β-Si3N4(0001) with 6.0 NH2 and 6.0 NH per nm², surface N atom (bonded to H and Si, and to Hf of the adsorbate; accepting an H bond from N; 0.1 Å above the adsorbate-free surface's top heavy atom) beside the adsorbed product of the step N-H* + Hf(NEtMe)4 → N-Hf(NEtMe)3* + HNEtMe, coverage 0.67 per nm² | r2SCAN on r2SCAN+rVV10 geometries (remark: the product may have lower forms) | net Bader charge of the nitrogen atom in the ground state -1.80 e | Bader charge on N in the core-hole state, including the charge of the hole -1.47 e